* SrPd3In2 in P6/mmm, no. 191: r²SCAN+rVV10 magnetic moment per atom 0.00 Bohr magnetons per atom
* Te2SeO7 in Pmn21, no. 31, Te-site In: the study of a defect (r²SCAN+rVV10, against HSE06's band edges) defect formation energy at mid-gap under the most favorable growth conditions 0.69 eV